Simulation summary

BaBi(SeO3)2Cl (space group Cmc21, #36); r²SCAN; largest linear electro-optic coefficient 7.94 pm/V; maximum n³r 62.3 pm/V; highest n³r normalized by the relative permittivity in the field direction 4.69 pm/V
Mg2InNbO6 (space group R3, #146); r²SCAN; largest linear electro-optic coefficient 7.67 pm/V; maximum n³r 63.6 pm/V; highest n³r normalized by the relative permittivity in the field direction 3.28 pm/V
LiGaSe2 (space group Pna21); r²SCAN; largest linear electro-optic coefficient 2.38 pm/V; maximum n³r 29.5 pm/V; highest n³r normalized by the relative permittivity in the field direction 3.60 pm/V
Sr3Ga3Ge2NbO14 (space group P321); r²SCAN; largest linear electro-optic coefficient 0.63 pm/V; maximum n³r 3.87 pm/V; highest n³r normalized by the relative permittivity in the field direction 0.32 pm/V
10H-silicon carbide (space group P3m1, #156); r²SCAN; largest linear electro-optic coefficient 0.29 pm/V; maximum n³r 4.89 pm/V; highest n³r normalized by the relative permittivity in the field direction 0.50 pm/V
ScAlN2 (space group Pmc21); r²SCAN; largest linear electro-optic coefficient 2.04 pm/V; maximum n³r 25.3 pm/V; highest n³r normalized by the relative permittivity in the field direction 1.71 pm/V
CuGaSeS (space group I212121); r²SCAN; largest linear electro-optic coefficient 2.94 pm/V; maximum n³r 71.0 pm/V; highest n³r normalized by the relative permittivity in the field direction 6.63 pm/V
CuAu-ordered InGaP2 (space group P-4m2); r²SCAN; largest linear electro-optic coefficient 2.13 pm/V; maximum n³r 64.0 pm/V; highest n³r normalized by the relative permittivity in the field direction 5.21 pm/V
AgAlTeSe (space group I212121, #24); r²SCAN and r²SCAN+rVV10; largest linear electro-optic coefficient 3.00 pm/V; maximum n³r 54.2 pm/V; highest n³r normalized by the relative permittivity in the field direction 5.96 pm/V
thallium(I) phosphate (space group P63, #173); r²SCAN; largest linear electro-optic coefficient 8.58 pm/V; maximum n³r 79.6 pm/V; highest n³r normalized by the relative permittivity in the field direction 4.46 pm/V
RbZn2(BO3)Br2 (space group R32, #155); r²SCAN; largest linear electro-optic coefficient 0.49 pm/V; maximum n³r 1.93 pm/V; highest n³r normalized by the relative permittivity in the field direction 0.44 pm/V
Ag4HfTe4 (space group I-42m, #121); r²SCAN and r²SCAN+rVV10; largest linear electro-optic coefficient 0.40 pm/V; maximum n³r 8.85 pm/V; highest n³r normalized by the relative permittivity in the field direction 0.99 pm/V
BaNd2PtO5 (space group P4/mbm, #127); r²SCAN; largest linear electro-optic coefficient 0.00 pm/V; maximum n³r 0.00 pm/V; highest n³r normalized by the relative permittivity in the field direction 0.00 pm/V
CaLaNS (space group R3m, #160); r²SCAN; largest linear electro-optic coefficient 3.24 pm/V; maximum n³r 52.1 pm/V; highest n³r normalized by the relative permittivity in the field direction 2.70 pm/V
Ca4Ti4GeSi3O20 (space group P1, #1); r²SCAN; largest linear electro-optic coefficient 41.5 pm/V; maximum n³r 421 pm/V; highest n³r normalized by the relative permittivity in the field direction 4.72 pm/V
CaPtTeO6 (space group P312, #149); r²SCAN; largest linear electro-optic coefficient 0.50 pm/V; maximum n³r 5.17 pm/V; highest n³r normalized by the relative permittivity in the field direction 0.52 pm/V
AgMg2InSe4 (space group I-42m, #121); r²SCAN and r²SCAN+rVV10; largest linear electro-optic coefficient 2.44 pm/V; maximum n³r 32.5 pm/V; highest n³r normalized by the relative permittivity in the field direction 3.98 pm/V
ZrTiSnO6 (space group P42nm); r²SCAN; largest linear electro-optic coefficient 3.54 pm/V; maximum n³r 42.8 pm/V; highest n³r normalized by the relative permittivity in the field direction 1.24 pm/V
SrCa(CO3)2 (space group Pmc21); r²SCAN; largest linear electro-optic coefficient 1.47 pm/V; maximum n³r 6.78 pm/V; highest n³r normalized by the relative permittivity in the field direction 1.07 pm/V
Zn2TeSe (space group I-42d); r²SCAN and r²SCAN+rVV10; largest linear electro-optic coefficient 3.34 pm/V; maximum n³r 64.4 pm/V; highest n³r normalized by the relative permittivity in the field direction 6.45 pm/V
Ba2MoO5 (space group Pna21); r²SCAN; largest linear electro-optic coefficient 7.80 pm/V; maximum n³r 72.5 pm/V; highest n³r normalized by the relative permittivity in the field direction 2.45 pm/V
Bi2ScInO6 (space group R3, #146); r²SCAN; largest linear electro-optic coefficient 16.1 pm/V; maximum n³r 199 pm/V; highest n³r normalized by the relative permittivity in the field direction 6.67 pm/V
Sr2InGaO5 (space group Cmc21, #36); r²SCAN; largest linear electro-optic coefficient 1.14 pm/V; maximum n³r 8.66 pm/V; highest n³r normalized by the relative permittivity in the field direction 0.65 pm/V
Ba3Ta6Si4O26 (space group P-62m, #189); r²SCAN; largest linear electro-optic coefficient 0.61 pm/V; maximum n³r 4.25 pm/V; highest n³r normalized by the relative permittivity in the field direction 0.21 pm/V